Simulation summary

Nb2Mn (space group I4/mcm); PBEsol+DMFT; maximum dynamically screened moment of a d shell in the paramagnetic state 0.791 μB; largest unscreened (instantaneous) d-shell local moment 2.179 μB; quasi-particle mass in units of the bare band mass 1.508
delafossite PdCoO2 (space group R-3m); PBEsol+DMFT; maximum dynamically screened moment of a d shell in the paramagnetic state 0.095 μB; largest unscreened (instantaneous) d-shell local moment 1.030 μB; quasi-particle mass in units of the bare band mass 1.245
BaRhIrAl2 (space group I-4m2); PBEsol+DMFT; maximum dynamically screened moment of a d shell in the paramagnetic state 0.022 μB; largest unscreened (instantaneous) d-shell local moment 1.071 μB; quasi-particle mass in units of the bare band mass 1.016
Cr6AlGaN2 (space group Fm-3m); PBEsol+DMFT; maximum dynamically screened moment of a d shell in the paramagnetic state 0.712 μB; largest unscreened (instantaneous) d-shell local moment 2.138 μB; quasi-particle mass in units of the bare band mass 1.747